First-principles data

According to r2SCAN meta-GGA, RbBiGeS<sub>4</sub> (P2<sub>1</sub>/c) has a density of 4.16 g cm⁻³, a decomposition energy (negative if stable) of -15 meV atom⁻¹ and a cohesive energy (E<sub>coh</sub>) of 3.42 eV per atom. Experimentally, RbBiGeS4 (monoclinic) has a density of 4.287 g/cm³ (153 K, X-ray diffraction). At the r2SCAN meta-GGA level, Mg<sub>15</sub>Hf<sub>48</sub>BiN<sub>16</sub> (Fmm2) shows a density of 10.94 g cm⁻³, a decomposition energy (negative if stable) of 101 meV atom⁻¹, a cohesive energy (E<sub>coh</sub>) of 5.87 eV per atom and a DOS at the Fermi level of 0.55 per eV per atom. According to r2SCAN+rVV10, CrIn15Sb8P8 (C2) has a density of 5.31 g cm⁻³, a decomposition energy (negative if stable) of 74 meV atom⁻¹ and a cohesive energy (E<sub>coh</sub>) of 3.16 eV per atom. According to r2SCAN meta-GGA, AgZnInSe<sub>3</sub> (Cm) has a density of 5.55 g cm⁻³, a decomposition energy (negative if stable) of 19 meV atom⁻¹ and a cohesive energy (E<sub>coh</sub>) of 3.01 eV per atom. According to r2SCAN+D4, YSbSe<sub>3</sub> (Pnma) has a density of 5.69 g cm⁻³ and a decomposition energy (negative if stable) of 60 meV atom⁻¹. At the r2SCAN meta-GGA level, La<sub>2</sub>Hf<sub>2</sub>O<sub>7</sub> (P2<sub>1</sub>/c) shows a density of 6.95 g cm⁻³, a decomposition energy (negative if stable) of 171 meV atom⁻¹ and a cohesive energy (E<sub>coh</sub>) of 7.36 eV per atom. Experimentally, La2Hf2O7 (pyrochlore, Fd-3m) has a density of 7.84 g/cm³. According to r2SCAN+U, Co2As2O7 (P21/c) has a density of 4.67 g cm⁻³ and a decomposition energy (negative if stable) of 15 meV atom⁻¹. According to r2SCAN meta-GGA, MoMnAs<sub>2</sub> (Pmn2<sub>1</sub>) has a density of 7.75 g cm⁻³, a decomposition energy (negative if stable) of 34 meV atom⁻¹, a cohesive energy (E<sub>coh</sub>) of 3.99 eV per atom and a DOS at the Fermi level of 0.25 per eV per atom. At the r2SCAN meta-GGA level, DyHfN<sub>2</sub> (R-3m) shows a density of 11.93 g cm⁻³, a decomposition energy (negative if stable) of -21 meV atom⁻¹ and a DOS at the Fermi level of 0.21 per eV per atom. According to r2SCAN+rVV10, La4AuTe3 (Pm-3m) has a density of 7.16 g cm⁻³, a decomposition energy (negative if stable) of 59 meV atom⁻¹, a cohesive energy (E<sub>coh</sub>) of 5.07 eV per atom and a DOS at the Fermi level of 1.18 per eV per atom. According to r2SCAN meta-GGA, NiGa<sub>2</sub>Se<sub>4</sub> (P-3m1) has a density of 5.24 g cm⁻³, a decomposition energy (negative if stable) of -17 meV atom⁻¹ and a cohesive energy (E<sub>coh</sub>) of 3.54 eV per atom. At the r2SCAN meta-GGA level, SrHf(PO<sub>4</sub>)<sub>2</sub> (C2/m) shows a density of 4.55 g cm⁻³, a decomposition energy (negative if stable) of 9 meV atom⁻¹ and a cohesive energy (E<sub>coh</sub>) of 6.22 eV per atom. At the r2SCAN meta-GGA level, Nb<sub>2</sub>ReB<sub>2</sub> (P4/mbm) shows a density of 10.90 g cm⁻³, a decomposition energy (negative if stable) of -37 meV atom⁻¹, a cohesive energy (E<sub>coh</sub>) of 7.24 eV per atom and a DOS at the Fermi level of 0.31 per eV per atom. According to r2SCAN meta-GGA, BaSrMgWO<sub>6</sub> (F-43m) has a density of 6.82 g cm⁻³, a decomposition energy (negative if stable) of 11 meV atom⁻¹ and a cohesive energy (E<sub>coh</sub>) of 6.06 eV per atom. According to r2SCAN+U, Sc<sub>7</sub>InCr<sub>8</sub>Te<sub>8</sub>O<sub>48</sub> (P-1) has a density of 5.41 g cm⁻³ and a decomposition energy (negative if stable) of 20 meV atom⁻¹. At the r2SCAN+rVV10 level, LaMg<sub>5</sub>Ga<sub>2</sub> (Amm2) shows a density of 3.64 g cm⁻³, a decomposition energy (negative if stable) of 131 meV atom⁻¹, a cohesive energy (E<sub>coh</sub>) of 2.62 eV per atom and a DOS at the Fermi level of 0.39 per eV per atom. At the r2SCAN meta-GGA level, La<sub>3</sub>Si<sub>2</sub> (P4/mbm) shows a density of 5.55 g cm⁻³, a decomposition energy (negative if stable) of 12 meV atom⁻¹, a cohesive energy (E<sub>coh</sub>) of 4.93 eV per atom and a DOS at the Fermi level of 0.80 per eV per atom. In experiments on it, the density is 5.633 g/cm³ (X-ray). At the r2SCAN meta-GGA level, Cu<sub>2</sub>GeTeS<sub>2</sub> (Cmc2<sub>1</sub>) shows a density of 5.20 g cm⁻³, a decomposition energy (negative if stable) of 40 meV atom⁻¹ and a cohesive energy (E<sub>coh</sub>) of 3.59 eV per atom. According to r2SCAN meta-GGA, NiZr2N2 (I4/mmm) has a density of 7.40 g cm⁻³, a decomposition energy (negative if stable) of 3 meV atom⁻¹, a cohesive energy (E<sub>coh</sub>) of 6.67 eV per atom and a DOS at the Fermi level of 0.38 per eV per atom. At the r2SCAN+rVV10 level, Ba<sub>3</sub>InSe<sub>4</sub>Cl (I4/mcm) shows a density of 5.30 g cm⁻³, a decomposition energy (negative if stable) of -1 meV atom⁻¹ and a cohesive energy (E<sub>coh</sub>) of 4.45 eV per atom. According to r2SCAN+rVV10, TaW (Cmmm) has a density of 18.20 g cm⁻³, a decomposition energy (negative if stable) of 45 meV atom⁻¹, a cohesive energy (E<sub>coh</sub>) of 8.43 eV per atom and a DOS at the Fermi level of 0.75 per eV per atom. At the r2SCANh level, SrY2O (R-3m) shows a density of 4.44 g cm⁻³ and a decomposition energy (negative if stable) of 293 meV atom⁻¹. At the r2SCAN meta-GGA level, Ca<sub>3</sub>YPd<sub>4</sub> (P4/mmm) shows a density of 6.10 g cm⁻³, a decomposition energy (negative if stable) of 2 meV atom⁻¹, a cohesive energy (E<sub>coh</sub>) of 4.08 eV per atom and a DOS at the Fermi level of 0.33 per eV per atom. According to r2SCAN meta-GGA, BaY<sub>2</sub>F<sub>8</sub> (C2/m) has a density of 5.04 g cm⁻³, a decomposition energy (negative if stable) of -6 meV atom⁻¹ and a cohesive energy (E<sub>coh</sub>) of 6.01 eV per atom. As measured, it has a density of 5 g/cm³. According to r2SCAN meta-GGA, chalcopyrite AgAlTe<sub>2</sub> has a density of 5.27 g cm⁻³, a decomposition energy (negative if stable) of -46 meV atom⁻¹ and a cohesive energy (E<sub>coh</sub>) of 3.19 eV per atom. At the r2SCAN+U level, FeCrTeO<sub>6</sub> (P-42<sub>1</sub>m) shows a density of 5.76 g cm⁻³ and a decomposition energy (negative if stable) of 1 meV atom⁻¹. According to r2SCAN meta-GGA, PtSnSb (P2/m) has a density of 10.17 g cm⁻³, a decomposition energy (negative if stable) of 22 meV atom⁻¹, a cohesive energy (E<sub>coh</sub>) of 4.30 eV per atom and a DOS at the Fermi level of 0.46 per eV per atom. According to r2SCAN meta-GGA, NaLiS (P4/nmm) has a density of 1.97 g cm⁻³, a decomposition energy (negative if stable) of -10 meV atom⁻¹ and a cohesive energy (E<sub>coh</sub>) of 3.27 eV per atom. According to r2SCAN meta-GGA, LiCuO2 (C2/m) has a density of 4.58 g cm⁻³, a decomposition energy (negative if stable) of 26 meV atom⁻¹ and a cohesive energy (E<sub>coh</sub>) of 4.04 eV per atom. At the r2SCAN+rVV10 level, monoclinic Tm<sub>2</sub>(CN<sub>2</sub>)<sub>3</sub> shows a density of 5.76 g cm⁻³ and a decomposition energy (negative if stable) of -181 meV atom⁻¹. According to r2SCAN meta-GGA, Ti<sub>2</sub>Mo<sub>3</sub>Si<sub>3</sub> (I4/m) has a density of 6.70 g cm⁻³, a decomposition energy (negative if stable) of -19 meV atom⁻¹, a cohesive energy (E<sub>coh</sub>) of 5.65 eV per atom and a DOS at the Fermi level of 0.64 per eV per atom. According to r2SCAN meta-GGA, SnGe<sub>2</sub>O<sub>6</sub> (C2/c) has a density of 5.00 g cm⁻³, a decomposition energy (negative if stable) of 78 meV atom⁻¹ and a cohesive energy (E<sub>coh</sub>) of 4.88 eV per atom.